At the PBE+D3(BJ) level, Hf₄ZrS₂Se₈ [P3̄m1] (at 3 GPa) shows a lattice parameter a of 3.641 Å, a lattice parameter c of 28.89 Å, a theoretical density of 7.513 g/cm³, a mean nearest-neighbour (NN) spacing of 2.615 Å, a minimum first-shell distance around S of 2.524 Å and a maximum distance from S to its first-shell neighbors of 2.524 Å.
According to GGA-PBEsol, RbN₂ [I4/mmm] (+0.75% equibiaxial strain in (100)) (remark: without LO-TO splitting) has a maximum zone-center phonon frequency (no LO-TO splitting) of 1961 cm⁻¹.
At the MACE-MPA-0 (machine-learned potential) level, Li2TaSbO6 [R3] (at 6 GPa) shows a V/N of 10.4 Å3/atom.
At the GGA-PBE level, ScInAl₂N₄ [P3m1] shows a ⟨ε∞⟩ of 5.877 and a static refractive index n(0) averaged over directions of 2.424.
According to MACE-MPA-0 (machine-learned potential), Pt₂AgIn [P4/mmm] (remark: without LO-TO splitting) has a maximum zone-center phonon frequency (no LO-TO splitting) of 161 cm⁻¹.
According to GGA-PBEsol, Hf₄ZrC₅ [R3̄m] (-2.25% equibiaxial strain in (0001)) has a V/N of 11.9 Å3/atom.
According to GGA-PBEsol, 3C-SiC [F4̄3m] (+3% equibiaxial strain in (110)) has a theoretical density of 3.054 g/cm³, a mean nearest-neighbour (NN) spacing of 1.905 Å, a minimum first-shell distance around C of 1.905 Å, a maximum distance from C to its first-shell neighbors of 1.937 Å and a strain along the (110) plane normal of -0.768 %. When unstrained SiC (β (3C), F-43m) is measured, the density is 3.21 g/cm³ (293 K).
At the AM05 level, W₃O₈ [Cmmm] shows a calculated Eg of 0.00 eV.